Simulation summary

TaRhTe4 in Pmn21, No. 31 by r²SCAN+D4 -> rigidity modulus 18 GPa, elastic modulus 45 GPa
SrB4O7 in Pmn21 by r²SCAN -> rigidity modulus 131 GPa, elastic modulus 310 GPa
GdThTe6 in Amm2 by r²SCAN -> rigidity modulus 18 GPa, elastic modulus 46 GPa
La5Sb4S in I4/m, No. 87 by r²SCAN+rVV10 -> rigidity modulus 35 GPa, elastic modulus 89 GPa
half-Heusler NbCoSb in F-43m, No. 216 by r²SCAN+rVV10 -> rigidity modulus 60 GPa, elastic modulus 161 GPa
L12 HfAl3 in Pm-3m by r²SCAN -> rigidity modulus 71 GPa, elastic modulus 177 GPa
PtIn6Ge2O9 in Fm-3m, No. 225 by r²SCAN+rVV10 -> rigidity modulus 57 GPa, elastic modulus 152 GPa
MgHgSi2P4 in I-4 by r²SCAN -> rigidity modulus 41 GPa, elastic modulus 106 GPa